[r2SCAN molecular dynamics] AlF3 (aluminum fluoride), F PKA, α-AlF3, CN = 2 (Al), 176 atoms, 0 K, knock-on along the Miller–Bravais direction [0.86 0.14 -1 0.32], 29° from the closest bond, miss distance 0.9 Å to the Al atom 1.6 Å in front, one MD run with 29.7 eV PKA energy: E_kin of the PKA at 29.95 fs = 5.60 eV, E_kin of the PKA at 46.52 fs = 0.87 eV, E_kin of the PKA at 69.41 fs = 0.07 eV, E_kin of the PKA at 101.11 fs = 0.37 eV, E_kin of the PKA at 151.93 fs = 0.06 eV, E_kin of the PKA at 226.25 fs = 0.06 eV